Computed values

Ru2O5 in No. 15 by hybrid DFT (HSE06) -> electronic DOS in a window of about ±0.4 eV centered on the Fermi energy 0.420 states/eV per atom
ordered Na0.125Li0.875 in No. 229 by DFT-PBEsol -> electronic DOS in a window of about ±0.4 eV centered on the Fermi energy 0.459 states/eV per atom, ω_max(Γ) of the simulation cell 301.3 1/cm, mixing energy relative to Na and Li in the Im-3m structure 23.56 meV per atom
FeAgCuO4 in No. 74, neutral Fe antisite on the Ag site, supercell size: 28 atoms by DFT-PBEsol -> electronic DOS in a window of about ±0.4 eV centered on the Fermi energy 0.505 states/eV per atom, degree of spin polarisation around EF -51.25 %, total spin moment per cell 11.01 Bohr magnetons, maximum spin magnetic moment on a single atom 3.429 Bohr magnetons
BaCaMn2O5 in No. 123 by r2SCAN+rVV10 (remark: not the ground state) -> electronic DOS in a window of about ±0.4 eV centered on the Fermi energy 0.172 states/eV per atom, degree of spin polarisation around EF 99.30 %, maximum spin magnetic moment on a single atom 3.452 Bohr magnetons